First-principles data

Pb2SSe in P4/mmm, -1% uniaxial strain along [001]; DFT (PBEsol); ΔE vs. the undeformed cell 1.268 meV atom⁻¹; uniaxial stress (+ tensile, − compressive) -1.483 GPa
α-zinc sulfate, -1% biaxial strain in the (100) plane; PET-MAD-S 1.6 (machine-learned potential); ΔE vs. the undeformed cell 0.806 meV atom⁻¹; mean in-plane stress σ∥ (positive = tensile) -1.117 GPa
KI in Fm-3m, -1.5% uniaxial strain along [110], other dimensions held; DFT (PBEsol); ΔE vs. the undeformed cell 0.657 meV atom⁻¹; uniaxial stress (+ tensile, − compressive) -0.314 GPa
monoclinic GeSi2N4 in Pm, +1% uniaxial strain along [010]; PET-OMat-S (machine-learned potential); ΔE vs. the undeformed cell 1.478 meV atom⁻¹; uniaxial stress (+ tensile, − compressive) 4.171 GPa
Mg3CdO4 in Pm-3m, -1.5% biaxial strain in the (111) plane; r2SCAN meta-GGA; ΔE vs. the undeformed cell 5.893 meV atom⁻¹; mean in-plane stress σ∥ (positive = tensile) -5.379 GPa
CoCl2 (cobalt chloride), sheet, -1.5% uniaxial strain along a shortest lattice vector; SevenNet-0 (machine-learned potential); ΔE vs. the undeformed cell 0.942 meV atom⁻¹; uniaxial stress (tension positive) -0.561 N/m
orthorhombic SnSi2CGe2 in Imm2, +1.2% biaxial strain in the (100) plane; MACE-MPA-0 (machine-learned potential); ΔE vs. the undeformed cell 2.291 meV atom⁻¹; mean in-plane stress σ∥ (positive = tensile) 1.554 GPa
tetragonal ordered Hf0.5Zr0.5O2 in P-4m2, -1% uniaxial strain along [001]; DFT (PBEsol); ΔE vs. the undeformed cell 1.215 meV atom⁻¹; uniaxial stress (+ tensile, − compressive) -3.300 GPa
titanium dioxide-B, +3% biaxial strain in the (001) plane; Buckingham (force field); ΔE vs. the undeformed cell 23.22 meV atom⁻¹; mean in-plane stress σ∥ (positive = tensile) 9.683 GPa
tetragonal ordered Na0.4Li0.6F in I4/mmm, +3% biaxial strain in the (001) plane; DFT (PBE); ΔE vs. the undeformed cell 5.529 meV atom⁻¹; mean in-plane stress σ∥ (positive = tensile) 2.574 GPa
Mg2SnBr6, sheet, -1.6% biaxial strain in its plane; DFT (PBE); ΔE vs. the undeformed cell 2.687 meV atom⁻¹; mean in-plane 2D stress (positive = tensile) -0.594 N/m
ZnSnO3 in C2/m, +4.5% uniaxial strain along [001]; PET-OMat-S (machine-learned potential); ΔE vs. the undeformed cell 9.577 meV atom⁻¹; uniaxial stress (+ tensile, − compressive) 5.179 GPa
C36 Laves phase NbCo2, +1.6% uniaxial strain along [1-100]; MACE-MPA-0 (machine-learned potential); ΔE vs. the undeformed cell 1.942 meV atom⁻¹; uniaxial stress (+ tensile, − compressive) 3.063 GPa
orthorhombic ordered Ba0.5Sr0.5ZrO3 in Imm2, +2.4% uniaxial strain along [001], other dimensions held; DFT (PBE); ΔE vs. the undeformed cell 6.856 meV atom⁻¹; uniaxial stress (+ tensile, − compressive) 6.253 GPa
trigonal ordered Cd0.5Zn0.5Te in P3m1, -0.5% biaxial strain in the (0001) plane; PET-MAD-S 1.6 (machine-learned potential); ΔE vs. the undeformed cell 0.373 meV atom⁻¹; mean in-plane stress σ∥ (positive = tensile) -0.382 GPa
rhombohedral ordered Cd0.2Zn0.8S in R3m, +2% uniaxial strain along [0001]; PET-OMat-S (machine-learned potential); ΔE vs. the undeformed cell 2.782 meV atom⁻¹; uniaxial stress (+ tensile, − compressive) 2.122 GPa
monoclinic Ni3Cu5 in P2/m, -0.75% biaxial strain in the (010) plane; DFT (PBE); ΔE vs. the undeformed cell 1.114 meV atom⁻¹; mean in-plane stress σ∥ (positive = tensile) -1.930 GPa
AuBe5-type ZrNi5 in F-43m, -1.2% biaxial strain in the (111) plane; SevenNet-l3i5 (machine-learned potential); ΔE vs. the undeformed cell 3.550 meV atom⁻¹; mean in-plane stress σ∥ (positive = tensile) -3.850 GPa
orthorhombic MoAg in Cmmm, -1.6% biaxial strain in the (100) plane; r2SCAN meta-GGA (remark: doubtful); ΔE vs. the undeformed cell 1.541 meV atom⁻¹
MgCr2O4 in Cmc21, +1% uniaxial strain along [001], other dimensions held; rigid-ion Morse (force field); ΔE vs. the undeformed cell 1.105 meV atom⁻¹; uniaxial stress (+ tensile, − compressive) 3.672 GPa
SnSi5C4Ge2 in P3m1, +1% biaxial strain in the (10-10) plane; PET-OMAD-S (machine-learned potential); ΔE vs. the undeformed cell 2.223 meV atom⁻¹; mean in-plane stress σ∥ (positive = tensile) 2.399 GPa
hexagonal Mo3InSe3 in P63/m, -1.5% uniaxial strain along [11-20]; PET-OMat-S (machine-learned potential); ΔE vs. the undeformed cell 0.314 meV atom⁻¹; uniaxial stress (+ tensile, − compressive) -0.334 GPa
trigonal ordered Hf0.5Ti0.5NbCN in P3m1, +2% uniaxial strain along [11-20], other dimensions held; CHGNet 0.3.0 (machine-learned potential); ΔE vs. the undeformed cell 4.922 meV atom⁻¹; uniaxial stress (+ tensile, − compressive) 6.478 GPa
rhombohedral CoZnTe2 in R3m, +3% uniaxial strain along [1-100], other dimensions held; MACE-MPA-0 (machine-learned potential); ΔE vs. the undeformed cell 5.020 meV atom⁻¹; uniaxial stress (+ tensile, − compressive) 2.022 GPa
cubic MnTe (manganese telluride) in Fm-3m, +1.5% biaxial strain in the (111) plane; DFT (PBE) (remark: not the ground state; doubtful: it includes the strain energy of another functional's geometry); ΔE vs. the undeformed cell -5.884 meV atom⁻¹
rhombohedral Li8ZrO6 in R-3, +1.8% shear strain between [11-20] and [1-100]; DFT (PBEsol); ΔE vs. the undeformed cell 0.568 meV atom⁻¹; shear component of the stress tensor 1.146 GPa
rhombohedral ordered Cd0.8Zn0.2Se0.8Te0.2 in R3m, -2% uniaxial strain along [0001]; DFT (PBE); ΔE vs. the undeformed cell 2.384 meV atom⁻¹; uniaxial stress (+ tensile, − compressive) -1.178 GPa
FeSi-type cobalt monosilicide, +1.5% biaxial strain in the (111) plane, other dimensions held; PET-MAD-S 1.6 (machine-learned potential); ΔE vs. the undeformed cell 7.183 meV atom⁻¹; mean in-plane stress σ∥ (positive = tensile) 7.032 GPa
monoclinic KY2AgO4 in C2/m, -2.4% biaxial strain in the (010) plane; PET-MAD-S 1.6 (machine-learned potential); ΔE vs. the undeformed cell 10.39 meV atom⁻¹; mean in-plane stress σ∥ (positive = tensile) -4.652 GPa
VHfS2Se2, sheet, -1% uniaxial strain along a shortest lattice vector; MACE-MPA-0 (machine-learned potential); ΔE vs. the undeformed cell 0.730 meV atom⁻¹; uniaxial stress (tension positive) -0.654 N/m
orthorhombic ordered Ga0.75Al0.25P in Pmm2, +3.38% shear strain between [100] and [010]; DFT (PBEsol); ΔE vs. the undeformed cell 2.560 meV atom⁻¹; shear component of the stress tensor 1.204 GPa
hexagonal Sc6NiTe2 in P-62m, -2.4% uniaxial strain along [11-20]; PET-OMat-S (machine-learned potential); ΔE vs. the undeformed cell 3.440 meV atom⁻¹; uniaxial stress (+ tensile, − compressive) -2.079 GPa